Computed values

Zn₂MgSrHF₇ (Amm2, orthorhombic) was studied in mBEEF, where its electron effective mass equals 0.76 mₑ.
Ba4Sn3O10 (I4/mmm) was studied in SOGGA, where its electron effective mass equals 0.31 mₑ.
Within GGA-PBEsol, Rb₂ZnMgF₆ (Fm3̄m, cubic) is found to have an electron effective mass of 0.49 mₑ.
TaLaMg₂Se₆ (R3̄, rhombohedral) was studied in GAM, where its electron effective mass equals 0.60 mₑ.
MgPb₂SSe₂ (Imm2, orthorhombic) was studied in r2SCAN+SOC, where its electron effective mass equals 0.23 mₑ.
Within revTPSS, Mg₅S₃Te₂ (Imm2, orthorhombic) is found to have an electron effective mass of 0.23 mₑ.
TiCdSeO₆ (P312, trigonal) was studied in r2SCAN+rVV10, where its electron effective mass equals 0.46 mₑ.
Within GGA-PBEsol, InCdTlI₅Br (P1, triclinic) is found to have an electron effective mass of 0.70 mₑ.